DFT results

HSE06 hybrid DFT run on (10-10)-oriented trigonal Pt3Pd2Zn4 surface [P-3m1], 11.1 Å slab (remark: doubtful: it includes the strain energy of another functional's geometry) finished: γ_surf = 1.62 J/m^2
r2SCAN meta-GGA run on Ti2WB2, film, in (100) orientation,, film thickness ~9 Å, plane indexed on the ordered lattice, Hf replacing the outermost Ti atoms finished: density of states N(E) averaged over approximately E_F ± 0.2 eV = 0.517 states/eV per atom
r2SCAN meta-GGA run on orthorhombic AuCu4Mg3Zn [Fmm2] finished: density ρ = 7.400 g/cm3, mean NN distance = 2.613 angstrom, lattice constant a = 3.752 angstrom, unit cell dimension b = 12.03 angstrom, unit-cell parameter c = 11.72 angstrom, mean interatomic distance between zinc and its 12 nearest neighbouring atoms = 2.743 angstrom
BEEF-vdW run on Nb3W3PtAl [R3] finished: mean atomic volume = 16.6 Å^3/atom
r2SCAN meta-GGA run on cubic Au7Zn [Fm-3m], aluminum substitutional on zinc (AlZn), 1 of 4 replaced finished: ΔE_sub = -0.22 eV
r2SCAN meta-GGA run on monoclinic CdZn2O3 [Cc], neutral cadmium vacancy (VCd), 36-atom cell, chemical potentials of the pure elements finished: formation enthalpy = 5.09 eV
r2SCAN meta-GGA run on tetragonal Nb3Mo2 [I4/mmm] finished: lattice constant a = 3.232 angstrom, unit-cell parameter c = 16.20 angstrom
r2SCAN meta-GGA run on cubic Pd2AuBi [Fm-3m] finished: lattice constant a = 6.631 angstrom
DFT-LDA run on tetragonal Au4In5Sn3 [I-42m] finished: density of states N(E) averaged over approximately E_F ± 0.4 eV = 0.339 states/eV per atom
MACE-MPA-0 (machine-learned potential) run on tetragonal CaZn4Si3 [P4/mmm], neutral zinc-on-silicon antisite defect (ZnSi) (5-fold site), 32-atom cell, chemical potentials of the pure elements finished: formation enthalpy = -0.07 eV
TM run on tetragonal Ag5Cu2 [I4/mmm], neutral silver interstitial (Ag_i), 35-atom host supercell, Ag-rich regime (remark: doubtful: it includes the strain energy of another functional's geometry) finished: formation enthalpy = 2.16 eV
HSE06 hybrid DFT run on Nb2Co, film, in (101) orientation,, approximately 10 Å thick, with Mn on the outermost Co sites finished: density of states N(E) averaged over approximately E_F ± 0.2 eV = 0.864 states/eV per atom
DFT-LDA run on orthorhombic Zr3Co3ZnHg2 [Amm2] finished: net magnetic moment μ = 0.01 Bohr magnetons per atom
r2SCAN meta-GGA run on (110)-oriented tetragonal ordered AgCl0.5Br0.5 surface [I-42d], 4.2 Å slab finished: γ_surf = 0.14 J/m^2
HSE06 hybrid DFT run on (001)-oriented tetragonal AgAl6 surface [I4/mmm], 13.7 Å slab (remark: doubtful: it includes the strain energy of another functional's geometry) finished: γ_surf = 1.20 J/m^2
HSE03 run on rhombohedral ScGeBiTe4 [R3m], two-dimensional (2D) nanosheet, number of layers: 1 (remark: doubtful) finished: ionization energy = 6.08 eV